r2SCAN and r2SCAN+rVV10 gives MgSb₄Se₇ (space group P-3m1) a highest polar longitudinal optical phonon frequency of 280 cm-1.

r²SCAN predicts that TbPtSb (space group F-43m) has a highest polar longitudinal optical phonon frequency of 155 cm-1.